Computed values

r2SCAN+SOC predicts that the (100) surface of tetragonal AuPdLaGe₂ (space group No. 129) (8.8 Å thick layer) has a γ_surf of 1.12 J/m2.
HSE06+D3(BJ) gives monoclinic Lu₄SiCCl₄ (space group No. 10) a theoretical E_gap of 0.00 eV.